{"formula": "a-SiO₂ with an OH site density of 4.1 sites/nm²", "case": "reaction [C2H3O2]* + HfCp(NMe2)3 → NMe2* + [C2H3O2]Hf(C5H5)(NMe2)2 (HfCp(NMe2)3 = (cyclopentadienyl)tris(dimethylamido)hafnium) at a full inhibitor layer of acetic acid (bound by AcOH + OH* → C2H3O2* + H2O; 3.4 per nm²), less one molecule per cell,, 1.45 nm² supercell", "xc": "r2SCAN+rVV10", "remark": "not checked against measurements; an unconfirmed saddle; one patch of a glass that a learned potential made; the slab has a lower form", "ΔE‡ relative to the separated reactants [eV]": 0.16, "surface reaction barrier starting from the adsorbed state [eV]": 1.08}
{"formula": "bare TiN(100) slab", "case": "reaction RuCp2 → C10H9Ru* + H* (by C-H scission, with the H going to the surface's N; RuCp2 = bis(cyclopentadienyl)ruthenium) at a full inhibitor layer of aniline (bound by aniline → C6H6N* + ½ H2; 4.5 per nm²), 1.78 nm² supercell", "xc": "rev-vdW-DF2//r2SCAN+rVV10", "remark": "not checked against measurements; from a constrained structure, not a true saddle", "ΔE‡ relative to the separated reactants [eV]": 4.44, "change in transition-state energy due to the inhibitor (inhibited − uninhibited, most favorable site on each) [eV]": 4.03}
{"formula": "Mo native oxide, modeled as a-MoO₃ with 4.1 OH/nm²", "case": "reaction O-H* + Hf(NMe2)4 → O-Hf(NMe2)3* + HNMe2 (Hf(NMe2)4 = tetrakis(dimethylamido)hafnium) at a full inhibitor layer of ethanol (bound by EtOH + OH* → C2H5O* + H2O; 3.4 per nm²), less one molecule per cell,, 1.46 nm² supercell", "xc": "rev-vdW-DF2//r2SCAN+rVV10", "remark": "not checked against measurements; a structure isn't fully relaxed; from a constrained structure, not a true saddle; may be too low, as electrons probably enter the slab's coarsely sampled conduction band; one patch of a glass that a learned potential made; the true top may be higher", "ΔE‡ relative to the separated reactants [eV]": -1.64}
{"formula": "fluorinated silica glass (SiOF) at 7 at.% F (simulated as Si₃₆F₈O₆₈)", "case": "reaction Si-O + HCl → Si-Cl + H-O of one molecule with one Si-O bond, arithmetic mean across 3 typical bonds", "xc": "rev-vdW-DF2 on r2SCAN+rVV10 geometries", "remark": "barely checked against measurements; the glass is a bond-switching model; probably about 0.2 eV too low, to judge by coupled cluster on molecules; at some sites the attacked bond doesn't fully break", "transition-state energy relative to the gas-phase molecule and pristine glass [eV]": 1.59, "transition-state energy above the molecule's lowest state beside the bond [eV]": 1.51}
{"formula": "clean Cu(111) surface", "case": "reaction Ru(tmm)(CO)3 → Ru(CO)3* + tmm* (Ru(tmm)(CO)3 = tricarbonyl(trimethylenemethane)ruthenium) at a full inhibitor layer of CF3COOH (bound by CF3COOH → C2O2F3* + ½ H2; 6.1 per nm²), 1.48 nm² supercell", "xc": "rev-vdW-DF2//r2SCAN+rVV10", "remark": "not checked against measurements; a surface atom is drawn up, over an unknown barrier; from a constrained structure, not a true saddle", "ΔE‡ relative to the separated reactants [eV]": 3.13, "surface reaction barrier starting from the adsorbed state [eV]": 3.39, "change in transition-state energy due to the inhibitor (inhibited − uninhibited, most favorable site on each) [eV]": 3.14}
{"formula": "bare C54 TiSi₂(001) surface", "case": "reaction hexyne → C6H9* + H* (by C-H scission; hexyne = 3-hexyne), 1.57 nm² supercell", "xc": "r2SCAN+rVV10", "remark": "this method missed its lab check on barriers; the slab has a lower form", "ΔE‡ relative to the separated reactants [eV]": -2.33}
{"formula": "clean W(110) surface", "case": "reaction MoCl5 → MoCl4* + Cl* at a full inhibitor layer of 1,3-dimethylimidazol-2-ylidene (bound by IMe → C5H7N2* + ½ H2; 3.4 per nm²), less one molecule per cell,, 1.48 nm² supercell", "xc": "rev-vdW-DF2//r2SCAN+rVV10", "remark": "not checked against measurements; an unconfirmed saddle", "ΔE‡ relative to the separated reactants [eV]": -4.95, "change in transition-state energy due to the inhibitor (inhibited − uninhibited, most favorable site on each) [eV]": 1.19}
{"formula": "clean Ru(0001) surface", "case": "reaction CoCp(CO)2 → Co(C5H5)(CO)* + CO* (CoCp(CO)2 = dicarbonyl(cyclopentadienyl)cobalt) at a full inhibitor layer of aniline (bound by aniline → C6H6N* + ½ H2; 1.9 per nm²), less one molecule per cell,, 1.57 nm² supercell", "xc": "r2SCAN+rVV10", "remark": "not checked against measurements", "ΔE‡ relative to the separated reactants [eV]": -3.42, "surface reaction barrier starting from the adsorbed state [eV]": 0.59, "reaction energy to the adsorbed products, relative to the separated reactants [eV]": -4.32}
{"formula": "a-Al₂O₃ with an OH site density of 7.2 sites/nm²", "case": "reaction triazole → C2H2N3* + H* (by N-H scission; triazole = 1,2,4-triazole), 1.11 nm² supercell", "xc": "optB88-vdW//r2SCAN+rVV10", "remark": "r2SCAN+rVV10 missed its lab check on barriers; one patch of a glass that a learned potential made; other bonds change too; the slab has a lower form", "ΔE‡ relative to the separated reactants [eV]": -0.71}
{"formula": "amorphous Si₄₂C₁₀O₆₄ cell representing H-free SiOC with 9 at.% C", "case": "reaction Si-O + HF → Si-F + H-O of one molecule with one Si-O bond, a single typical 1.6 Å bond between the attacked Si (bound to 3 O, 1 C) and the leaving O (bound to 2 Si, bond angle 131°)", "xc": "PBE0-D3(BJ) on r2SCAN+rVV10 geometries", "remark": "barely checked against measurements; the glass is a bond-switching model; probably about 0.2 eV too low, to judge by coupled cluster on molecules; the attacked bond doesn't fully break; a higher saddle may lie on the way", "transition-state energy relative to the gas-phase molecule and pristine glass [eV]": 1.27, "transition-state energy above the molecule's lowest state beside the bond [eV]": 1.63}
{"formula": "a-Si₃N₄ with 4.3 NH₂/nm² and 4.3 NH/nm²", "case": "reaction N-H* + RuCp2 → N-Ru(C5H5)* + CpH (RuCp2 = bis(cyclopentadienyl)ruthenium) at a full inhibitor layer of acetylacetone (enol) (bound by Hacac + NH2* → C5H7O2* + NH3; 3.4 per nm²), less one molecule per cell,, 1.16 nm² supercell", "xc": "rev-vdW-DF2//r2SCAN+rVV10", "remark": "not checked against measurements; its edge-sharing tetrahedra may be unusually reactive; one patch of a glass that a learned potential made; the slab has a lower form", "ΔE‡ relative to the separated reactants [eV]": 2.95, "surface reaction barrier starting from the adsorbed state [eV]": 3.60, "change in transition-state energy due to the inhibitor (inhibited − uninhibited, most favorable site on each) [eV]": 1.23, "reaction energy to the adsorbed products, relative to the separated reactants [eV]": 2.42, "ΔE_r for non-interacting reactants going to non-interacting products [eV]": 2.60}
{"formula": "a-HfO₂ with an OH site density of 6.7 sites/nm²", "case": "reaction [C2H2N3]* + Hf(NMe2)4 → NMe2* + [C2H2N3]Hf(NMe2)3* (Hf(NMe2)4 = tetrakis(dimethylamido)hafnium) at a full inhibitor layer of 1,2,4-triazole (bound by triazole + OH* → C2H2N3* + H2O; 4.2 per nm²), less one molecule per cell,, 1.19 nm² supercell", "xc": "ωB97M-V//r2SCAN+rVV10", "remark": "not checked against measurements; from a constrained structure, not a true saddle; one patch of a glass that a learned potential made", "ΔE‡ relative to the separated reactants [eV]": -0.11, "surface reaction barrier starting from the adsorbed state [eV]": 1.23}
{"formula": "amorphous phase of Si₂N₂O", "case": "reaction Si-N + H2O → Si-OH + H-N of one molecule with one Si-N bond, arithmetic mean across 3 typical bonds", "xc": "PBE0-D3(BJ) on r2SCAN+rVV10 geometries", "remark": "barely checked against measurements; a learned potential made the glass; probably about 0.2 eV too low, to judge by coupled cluster on molecules; at some sites the attacked bond doesn't fully break", "transition-state energy relative to the gas-phase molecule and pristine glass [eV]": 2.29}
{"formula": "bridged organosilica glass (SiCOH) with 25% CH₂ and 75% O bridges (simulated as Si₃₂C₁₆O₄₈H₃₂)", "case": "reaction Si-O + H2O → Si-OH + H-O of one molecule with one Si-O bond, a single typical 1.63 Å bond between the attacked Si (bound to 2 O, 2 C) and the leaving O (bound to 2 Si, bond angle 145°)", "xc": "r2SCAN on r2SCAN+rVV10 geometries", "remark": "barely checked against measurements; the glass is a bond-switching model; probably about 0.2 eV too low, to judge by coupled cluster on molecules", "transition-state energy relative to the gas-phase molecule and pristine glass [eV]": 1.60, "transition-state energy above the molecule's lowest state beside the bond [eV]": 1.99}
{"formula": "hydrogenated amorphous silicon, with 10% H (modelled as H12Si108)", "case": "reaction Si-Si + NH3 → Si-NH2 + H-Si of one molecule with one Si-Si bond, lowest found in a search over such bonds", "xc": "PBE0-D3(BJ) on r2SCAN+rVV10 geometries", "remark": "barely checked against measurements; a learned potential made the glass; some cells of the glass have a lower form; probably about 0.2 eV too low, to judge by coupled cluster on molecules; the energy may include a settling of the glass", "transition-state energy relative to the gas-phase molecule and pristine glass [eV]": 0.13}
{"formula": "hydrogenated amorphous silicon carbonitride (SiCN:H) with 39% H (modelled as Si36N22C28H54)", "case": "reaction Si-CH3 + CH3OH → Si-OCH3 + CH4 of one molecule with one Si-CH3 bond, lowest found in a search over such bonds", "xc": "rev-vdW-DF2 on r2SCAN+rVV10 geometries", "remark": "barely checked against measurements; the glass is a bond-switching model; probably about 0.2 eV too low, to judge by coupled cluster on molecules", "transition-state energy relative to the gas-phase molecule and pristine glass [eV]": 1.18}
{"formula": "phosphosilicate glass (PSG) with P:Si = 1:8 (Si₃₂P₄O₇₄ model)", "case": "reaction P-O + NH3 → P-NH2 + H-O of one molecule with one P-O bond, single 1.58 Å bond picked for low TS energy, attacked P 4-fold coordinated by O, leaving O 2-fold coordinated by P, bond angle at that O 132°", "xc": "r2SCAN on r2SCAN+rVV10 geometries", "remark": "barely checked against measurements; the glass is a bond-switching model; probably about 0.2 eV too low, to judge by coupled cluster on molecules", "transition-state energy relative to the gas-phase molecule and pristine glass [eV]": 1.54}
{"formula": "methylated silica glass (SiCOH) with three Si atoms per methyl group (simulation cell Si₃₀C₁₀O₅₅H₃₀)", "case": "reaction Si-CH3 + HCl → Si-Cl + CH4 of one molecule with one Si-CH3 bond, one site picked for a low-lying TS, d(Si–C) = 1.84 Å, attacked Si bound to 3 O + 1 C, leaving C to 3 H + 1 Si, ∠Si–C–X = 110°, 111°, 112°", "xc": "rev-vdW-DF2 on r2SCAN+rVV10 geometries", "remark": "barely checked against measurements; the glass is a bond-switching model; probably about 0.2 eV too low, to judge by coupled cluster on molecules", "transition-state energy relative to the gas-phase molecule and pristine glass [eV]": 1.58, "transition-state energy above the molecule's lowest state beside the bond [eV]": 1.96}
{"formula": "Ru(0001) surface covered by disordered RuO₂ with 3.8 OH/nm² (Ru native-oxide model)", "case": "reaction [C2H3O2]* + HfCl4 → Cl* + [C2H3O2]HfCl3* at a full inhibitor layer of acetic acid (bound by AcOH + OH* → C2H3O2* + H2O; 3.8 per nm²), 1.57 nm² supercell", "xc": "rev-vdW-DF2//r2SCAN+rVV10", "remark": "not checked against measurements; from a constrained structure, not a true saddle; its electronic state is in doubt; one patch of a glass that a learned potential made", "ΔE‡ relative to the separated reactants [eV]": 0.32, "surface reaction barrier starting from the adsorbed state [eV]": 1.92}
{"formula": "a-TiO₂ with an OH site density of 4.1 sites/nm²", "case": "reaction O-H* + HfCl4 → O-HfCl3* + HCl at a full inhibitor layer of aniline (bound by aniline + OH* → C6H6N* + H2O; 2.7 per nm²), less one molecule per cell,, 1.46 nm² supercell", "xc": "rev-vdW-DF2//r2SCAN+rVV10", "remark": "not checked against measurements; one patch of a glass that a learned potential made", "ΔE‡ relative to the separated reactants [eV]": -1.35, "surface reaction barrier starting from the adsorbed state [eV]": 0.72, "change in transition-state energy due to the inhibitor (inhibited − uninhibited, most favorable site on each) [eV]": -0.17, "reaction energy to the adsorbed products, relative to the separated reactants [eV]": -1.37, "ΔE_r for non-interacting reactants going to non-interacting products [eV]": -1.06}
{"formula": "clean Co(0001) surface", "case": "reaction Ru(tmm)(CO)3 → Ru(tmm)(CO)2* + CO* (Ru(tmm)(CO)3 = tricarbonyl(trimethylenemethane)ruthenium) at a full inhibitor layer of (dimethylamino)trimethylsilane (bound by SiMe3(NMe2) → SiC5H14N* + ½ H2; 2.0 per nm²), less one molecule per cell,, 1.47 nm² supercell", "xc": "rev-vdW-DF2//r2SCAN+rVV10", "remark": "not checked against measurements; from a constrained structure, not a true saddle", "ΔE‡ relative to the separated reactants [eV]": -2.56, "surface reaction barrier starting from the adsorbed state [eV]": 0.29, "change in transition-state energy due to the inhibitor (inhibited − uninhibited, most favorable site on each) [eV]": -0.15}